TiTaAl [P6$_3$/mmc]
functional: EAM (force field)
V/N: 18.2 A^3/atom

Ir$_4$Rh [C2/m]
functional: r2SCAN
a-axis length: 8.575 angstrom
lattice parameter b: 3.833 angstrom
unit cell dimension c: 6.063 angstrom

WMo$_2$SnS$_8$ [P3m1], $\mathrm{Va_{Mo}}^{×}$ (site 2 of 2), 36-atom supercell
functional: PBEsol+DMFT
largest paramagnetic-state d-shell local moment at long times: 0.069 μ_B
max. instantaneous d moment: 1.754 μ_B

Cd$_3$Hg$_2$S$_4$Te [Imm2]
functional: HISS
calculated band gap E$_g$: 1.01 eV

PbZn$_2$CdSSe$_3$ [Pmm2]
functional: AM05
remark: doubtful: it includes the strain energy of another functional's geometry
energy of mixing ΔE$_{mix}$ (reference states: PbCd$_3$SSe$_3$ and PbZn$_3$SSe$_3$, both in space group Pmm2): 10.76 meV per atom

Co, slab model of the (0001) surface, around 15 angstroms thick, outermost cobalt swapped out for copper
functional: PBEsol
net magnetic moment μ: 1.53 μB per atom

Pd3CuGa2 [P4/mmm], (110) surface, 4.4 Å film
functional: PBEsol
density of electronic states g(E) within roughly 0.2 eV on either side of the Fermi level: 0.433 states/eV per atom

Pt$_4$Pd$_3$Al [I4/mmm], $\mathrm{Va_{Pd}}^{×}$ (next to 4 Al and 8 Pt), 32-atom supercell
functional: r2SCAN
density of electronic states g(E) within roughly 0.4 eV on either side of the Fermi level: 0.947 states/eV per atom